Computed values

GW (G₀W₀@PBE) predicts that LiYTe2 in R-3m has a calculated band gap of 1.64 eV.